First-principles data

LAK run on Ti2WSi5Ge [C2] (remark: doubtful: it includes the strain energy of another functional's geometry) finished: excess enthalpy over a mechanical mixture of C222 Ti2WGe6 and C222 Ti2WSi6 = 17.18 meV per atom